Calculated properties

CrNdS3 (Pnma)
functional: r2SCAN
electron mass (along b): 0.36 m_e
electron mass (along a): 0.56 m_e
electron mass (along c): 0.82 m_e

Ru2RhGa3 (P4/mmm)
functional: r2SCAN
plasma frequency: 5.92 eV
rms Fermi velocity: 5.48 ×10⁵ m/s
resistivity times mean free path: 9.34 ×10⁻¹⁶ Ω m²
lowest plasma frequency: 5.09 eV
highest plasma frequency: 6.30 eV
resistivity times mean free path along best axis: 8.16 ×10⁻¹⁶ Ω m²

Ga3AgY2 (P3m1)
functional: r2SCAN
resistivity times mean free path along worst axis: 92.4 ×10⁻¹⁶ Ω m²

CaPb2P2 (P63/mmc)
functional: r2SCAN+rVV10
nearest neighbours (Pb–P): 2.75 Å
nearest neighbours (Ca–P): 2.92 Å

MnBO3 (P21/m)
functional: r2SCAN+U shifted to the HSE06 gap
onset of direct absorption at 1 per μm: 3.07 eV
theoretical onset above band gap: 0.21 eV
onset of direct absorption at 10 per μm: 3.45 eV
direct absorption at 589 nm: 0.00 per μm
efficiency of an ideal solar cell 0.5 μm thick by direct absorption: 3.9 %

In12YCa3 (P4/mmm)
functional: r2SCAN
states at the Fermi level: 0.41 per eV per atom

La6Sb2Te3Se (C2/m)
functional: r2SCAN+rVV10
nearest neighbours (La–Se): 3.07 Å
nearest neighbours (La–Sb): 3.18 Å
nearest neighbours (La–Te): 3.25 Å

Ga2ZnAu4 (R-3m)
functional: r2SCAN
absorption of a small sphere in water (400 to 700 nm): 14 μm²/μm³
absorption of a small sphere in water (700 to 1350 nm): 2.4 μm²/μm³